| Compound | Space group | System | Functional | Remark | Result |
|---|---|---|---|---|---|
| Pt | Fm-3m | bound vacancy–carbon pair | r²SCAN | not checked against measurements; run without spin, though r2SCAN would give the crystal moments | log10 of the vacancies per host atom needed to trap half of the C (100 °C) -2.9; log10 of the vacancies per host atom needed to trap half of the C (400 °C) -1.9; log10 of the vacancies per host atom needed to trap half of the C (800 °C) -1.5 |
| Cl/Ge(111) | - | reaction AsH3(g) + Cl* → AsH2* + HCl(g) (exchange with a surface group; the two bonds swap partners) at a surface Ge atom, 1.25 nm² surface cell | RPBE//r2SCAN+rVV10 | not checked against measurements | adsorption energy before reaction (negative if bound) 0.06 eV; reaction energy (from the separated reactants to the separated products) 0.08 eV; reaction energy (from the separated reactants to the adsorbed products, before desorption) 0.11 eV; desorption energy of the gaseous product -0.03 eV |
| Si(100)-(2×1):F with one F per dimer atom | - | etch step (*Si)SiF3 + H2O(g) → *SiH + SiF3(OH)(g) (H2O breaking the last Si-Si back bond; once the site has reacted with 2 F2), 1.18 nm² surface cell | HSE06-D3(BJ)//r2SCAN+rVV10 with a ωB97M-V cluster correction | r2SCAN+rVV10 missed its lab check on barriers; a higher saddle may lie on the way; the saddle covers only a later part of the step | activation barrier (from the adsorbed state) 0.65 eV; transition-state energy (relative to the separated reactants) 0.32 eV; overall barrier (largest rise from any state to a later one, desorption included) 0.65 eV |
| the reaction Ir(MeCp)(chd)(g) → Ir(s) + 33/4 C(s) + 15/4 CH4(g) | - | chd: 1,3-cyclohexadiene | rev-vdW-DF2 | this method missed its lab check, putting depositions too far uphill | electronic reaction energy -5.45 eV; reaction free energy with each gas at 1 bar (200 °C) -7.22 eV; reaction free energy with each gas at 1 bar (300 °C) -7.55 eV; reaction free energy with each gas at 1 bar (400 °C) -7.87 eV |
| O-site F dopant in low-density a-InGaZnO4 (4.75 g/cc) | - | O site with d(O–Ga) = 1.86 Å and d(O–Zn) = 1.96, 2.00, 2.07 Å in the defect-free cell, εF at CBM, μ = ½E(F2) and ½E(O2) | HSE06 (relaxed in HSE06) | a learned potential made the glass; not checked against measurements; one site in one model | formation energy (charge +1) -0.16 eV; formation energy (charge -1) 0.58 eV |
| Si0.5Ge0.5(100)-(2×1), with one H on each dimer atom | - | Ru atom (in O3Ru; bonded to 3 O, and to Ge of the surface) of reacted RuO4 (split into O3Ru (on Ge and Si) and O (on Si)), coverage 0.82 per nm² | PBEsol ΔSCF on r2SCAN+rVV10 geometries | its lab check passed, but had no case like this; one random arrangement of the alloy; its calibration, in a metal, may not carry over; other products may be lower; less sure, as electrons probably drifted into a level that the hole pulls down; less sure for a transition metal in a compound | core-level Ru 3d5/2 binding energy (from the vacuum level of the adsorbate-free surface, calibrated to one measured line) 287.34 eV |
| one Bi atom on substrate-free monolayer 1H-MoTe2 with one vacant Mo site | - | - | rev-vdW-DF2 on r2SCAN+rVV10 geometries | not checked against measurements; leaving the opening costs more | barrier to pass through the sheet from its deepest site 2.20 eV |
| Al(111) with 0.9 F per nm² on its terrace | - | etch step *AlF + *F → AlF2(g) (the Al is an adatom, and takes F from the terrace), 1.10 nm² cell | RPBE//r2SCAN+rVV10 | not checked against measurements; the open-shell product is less sure | desorption energy of the gaseous product 1.70 eV |
| wurtzite GaN containing 33.3 at.% indium relative to total cations | - | (0001) growth plane, -3% biaxial strain, one quasi-random Ga32In16N48 simulation cell, free of domain walls | GGA-PBEsol | not checked against measurements | piezoelectric constant e33 0.56 C/m²; piezoelectric constant e31 -0.77 C/m²; piezoelectric constant e15 -0.50 C/m²; piezoelectric constant e31,f of a clamped film -0.93 C/m² |
| unimolecular gas-phase decomposition of BO(OH) to BO + OH | - | - | B2GP-PLYP-D3(BJ)//ωB97X-D3(BJ) | not checked against measurements | bond dissociation energy at 0 K 6.09 eV |
| gas-phase reaction SiH3(NiPr2) → SiH4 + iPrN=CMe2 | - | - | ωB97M(2)//PBE0-D3(BJ) | not checked against measurements | activation enthalpy at 298 K (one step) 296.2 kJ/mol |
| quartz (O2Si) | P3221 | phosphorus dopant on a silicon site adjacent to a fluorine dopant on an oxygen site (P_Si–F_O), most favourable atomic arrangement for each defect charge | DD-r2SCAN | not checked against measurements | transition level above valence band (0/-2) 9.31 eV; pressure coefficient of the transition level's height above the valence band (0/-2) -40 meV/GPa; pressure coefficient of the transition level's depth below the conduction band (0/-2) 169 meV/GPa |
| breakdown of CHCCHCHCO already adsorbed on molybdenum (110) into CCHCHCO* and CH* | - | - | optB88-vdW//rev-vdW-DF2 | not checked against measurements | reaction energy (each species adsorbed separately) -0.17 eV |
| single Cu atom adsorbed on the bare Ta-terminated θ-TaN(0001) surface | - | - | transition-state theory on RPBE with rev-vdW-DF2's prefactor | the same calculation in r2SCAN+rVV10 missed its lab check on barriers | rate per path of hopping in the easiest direction (25 °C) 6.5e+09 s⁻¹; rate per path of hopping in the easiest direction (100 °C) 2.1e+10 s⁻¹; rate per path of hopping in the easiest direction (250 °C) 7.7e+10 s⁻¹ |
| B substituting for Si at the coincidence interface of B20 CoSi(001) with Ta-terminated WC-type TaN(0001) | - | energetically preferred site, 1.54 nm² of interface per solute atom, 8:21 surface cells matched at 0°, mismatch strain of -0.5% and -1.5% taken up by TaN | r²SCAN | an idealized interface, with no sites tried inside the TaN; the host has moments that may be an artifact; the interface was relaxed in a higher electronic state | shortest B-Co distance from the solute 1.97 Å; shortest B-Si distance from the solute 2.32 Å; shortest B-Ta distance from the solute 2.46 Å; Bader charge of the B solute -0.39 e; Hirshfeld magnetic moment of the B solute 0.00 μB; Voronoi volume of the B solute 9.3 Å³ |
| surface-hydroxylated (0001) α-Al2O3 (areal density of bridging OH = 15.3 nm⁻²) | - | O atom (in a molecule with no bond to the surface; bonded to H and C; accepting an H bond from O, donating an H bond to O) of intact adsorbed acetylacetone (enol), adsorbate coverage of 0.73 per nm² | r2SCAN ΔSCF on r2SCAN+rVV10 geometries | - | core-level O 1s binding energy (from the vacuum level of the adsorbate-free surface, calibrated to one measured line) 537.99 eV; core-level O 1s binding-energy shift (relative to the substrate's own line) 3.75 eV; initial-state part of the O 1s shift (relative to the substrate's own line) 3.16 eV; final-state (screening) part of the O 1s shift (relative to the substrate's own line) 0.59 eV |
| reaction Ni(iPr-amd)2* → Ni(CH3CH(CH2)NC(CH3)NCH(CH3)CH3)(iPr-amd)* + H* on Al/Ni-terminated NiAl(110) precovered with 8.5 H per nm² | - | 1.64 nm² cell, iPr-amd: N,N'-diisopropylacetamidinate | rev-vdW-DF2 | this method missed its lab check on clean surfaces' barriers | activation barrier from the adsorbed reactant 1.30 eV |
| In2O3(111) (bixbyite, initially clean) + 20.3 H(ads) per nm² | - | removal of one surface atom as H2O(g), 1.78 nm² surface cell | HSE06//r2SCAN+rVV10 | not checked against measurements; a rebuilt layer, which a real surface needn't reach; an upper bound; electrons probably enter the slab's conduction band, so it's sensitive to the cell and method | removal energy (at the easiest site found, with any ligands taken from the surface) 0.53 eV |
| the gas-phase dissociative electron attachment e⁻ + Si(NH2)(OMe)2 → Si(NH2)(OMe) + OCH3⁻ | - | - | CCSD(T)//ωB97X-D3(BJ) | not checked against measurements | thermochemical threshold energy at 0 K 1.27 eV |
| reaction of H3PO4 with Zr(OH)3–OZr(OH)3 (model compound for ZrO2) that cleaves the Zr–O linkage in aqueous solution | - | 3 additional explicit waters, etchant concentration 1 mol/L, via initial coordination of the entering group to the metal | ωB97M-V/SMD//B3LYP-D4 | this method missed its lab check; includes the metal's uptake of water; the metal may hold too few waters; forms with a further bridge, which can be much lower, were left out | Gibbs energy of the reactant complex relative to the separated reactants (25 °C) -84.4 kJ/mol; Gibbs energy of the first transition state relative to the separated reactants (Zr-O forms, 25 °C) -75.0 kJ/mol; Gibbs energy of the first intermediate relative to the separated reactants (with the bond whole and a new group other than water on the metal, 25 °C) -126.1 kJ/mol; Gibbs energy of the second transition state relative to the separated reactants (Zr-O forms, 25 °C) -77.7 kJ/mol; Gibbs energy of the second intermediate relative to the separated reactants (with the bond whole and a new group other than water on the metal, 25 °C) -113.8 kJ/mol; Gibbs energy of the third transition state relative to the separated reactants (2 H transfers, 25 °C) -69.4 kJ/mol |
| HfO2/SiO2/Si(001) | - | interstitial H (charge +1; 0.7 Å into the Si from the Si/SiO2 interface at the channel's upper face; nearest its centre are H at 0.0 Å, Si at 1.6 Å and Si at 1.7 Å) in a stack | PBEsol on HSE06 geometries | atoms' shifts narrowly missed their lab check; one small model of the interface | initial-state Si 2p binding-energy shift caused by the defect (one atom 3.2 Å from the defect's centre, the higher in value of 2 sorts there) 0.53 eV; initial-state Si 2p binding-energy shift caused by the defect (one atom 3.5 Å from the defect's centre) 0.35 eV; initial-state Si 2p binding-energy shift caused by the defect (one atom 3.8 Å from the defect's centre) 0.30 eV; initial-state O 1s binding-energy shift caused by the defect (one atom 3.9 Å from the defect's centre) 0.28 eV; initial-state Si 2p binding-energy shift caused by the defect (one atom 3.9 Å from the defect's centre) 0.39 eV; initial-state Si 2p binding-energy shift caused by the defect (one atom 4.1 Å from the defect's centre) 0.29 eV |
| monoclinic HfO2 | P21/c | gold dopant on a hafnium site (Au_Hf), atoms exchanged with reservoirs of the pure elements | r2SCAN with HSE06 band edges | not checked against measurements | formation energy with Fermi level in mid gap 11.61 eV; most stable charge with Fermi level in mid gap -1 e |
| free-standing (211) slab of antipolar orthorhombic (Pbca) Hf0.5Zr0.5O2 with 3 cation layers | - | indices defined for lattice constants 10.0, 5.2, 5.1 Å, hafnium and zirconium occupying alternate planes, nothing adsorbed | one-shot HSE06 on r2SCAN+rVV10 orbitals and geometries | not checked against measurements; the k-mesh can miss a band edge | ionisation energy (mean of both faces) 7.76 eV; electron affinity (mean of both faces) 2.52 eV; calculated band gap (counting any surface states) 5.2 eV |
| hexagonal BN | - | Er substitutional on B | r2SCAN+rVV10 with HSE06 band edges | may be too deep; the host's gap may be too narrow; 4f levels left out | transition level above valence band (0/-1) 5.09 eV; transition level below conduction band (0/-1) 0.42 eV |